DFT results

HSE06@PBE predicts that Zn2SnSiO6 (space group R3) (+2% biaxial strain in the (11-20) plane) has a calculated E$_g$^dir of 3.709 eV.